{"formula": "KLaO2", "sg": "R-3m, No. 166", "xc": "r²SCAN+U", "computed band gap [eV]": 4.24}
{"formula": "PaCAs", "sg": "P4/nmm", "xc": "DFT-r2SCAN", "density [g/cm³]": 10.33, "energy above competing phases [meV/atom]": 336, "cohesive energy [eV/atom]": 6.09, "states at Fermi level [per eV per atom]": 0.23}
{"formula": "Ag3C6CdN6Rb", "sg": "P312, No. 149", "xc": "r²SCAN+U, at the ground state's structure", "estimated depth of Eu²⁺'s 5d level below the conduction band [eV]": -0.11}
{"formula": "MoO4Pd", "sg": "C2/c, No. 15", "xc": "DFT-r2SCAN", "net magnetic moment [μB per atom]": 0.00}
{"formula": "HMn2NaO4", "sg": "Cmc21, No. 36", "xc": "r²SCAN+U+rVV10", "largest atomic moment [μB]": 3.32, "magnetisation [T]": 0.00, "lead of parallel spins over the best other order [meV per magnetic atom]": -78}
{"formula": "CsO4PbV", "sg": "Pnma, No. 62", "xc": "DFT-r2SCAN", "density [g/cm³]": 5.84, "energy above competing phases [meV/atom]": 15, "cohesive energy [eV/atom]": 5.00}
{"formula": "SeS2", "sg": "C2", "xc": "r²SCAN+rVV10", "formation energy [eV per atom]": 0.03}
{"formula": "Heusler Cu2TiIn", "sg": "Fm-3m", "xc": "the RPA on formation and cohesion (on PBEsol's orbitals)", "remark": "from hcp Ti and fcc In", "formation energy by the RPA [eV per atom]": -0.18}